DFT results

## ZrGe2CuN in P4/mmm
r2SCAN+SOC results
volume: 15.6 Å³/atom

## ordered AlP0.6Sb0.4 in R3m
DFT (PBEsol) results
bulk modulus: 69 GPa

## AgNO3 in R3c
HSE12s results
computed band gap: 3.60 eV

## Ta4Cr in R-3m
HSE03 results
computed band gap: 0.00 eV